DFT results

Within r2SCAN+SOC, Sr3In7Ga4 [P-1] is found to have a density of states within about 0.4 eV of the Fermi energy of 0.324 states/eV per atom.

Cu4 Pd1 Yb1 [F-43m] was studied in r2SCAN (remark: doubtful), where its density of states within about 0.4 eV of the Fermi energy equals 2.220 states/eV per atom.

Within LDA, As substituting for Sn (next to 2 Ge and 2 Si) in SnGe4Si [P1] (1 in 4) is found to have a density of states within about 0.4 eV of the Fermi energy of 0.166 states/eV per atom.

Al3 Cu1 Mo2 [P6_3/mmc] was studied in LDA, where its density of states within about 0.4 eV of the Fermi energy equals 0.489 states/eV per atom.

ordered HfTa2.75Nb0.25C3 [R3m] was studied in r2SCAN+SOC, where its density of states within about 0.4 eV of the Fermi energy equals 0.369 states/eV per atom.

Al11 Cd1 Co12 Si6 [P31m] was studied in r2SCAN, where its density of states within about 0.4 eV of the Fermi energy equals 0.583 states/eV per atom.

The neutral point defect Sb_Sc (14-fold site) in Sb1 Sc5 Sn2 [I4/mcm] (32-atom cell) was studied in HSE06 (remark: doubtful: the average over energy may be far from the value at the Fermi level itself, and can even change the other way), where its density of states within about 0.4 eV of the Fermi energy equals 0.712 states/eV per atom.

Within r2SCAN+rVV10, Mo2RhNi [Pmmm] is found to have a density of states within about 0.4 eV of the Fermi energy of 0.767 states/eV per atom.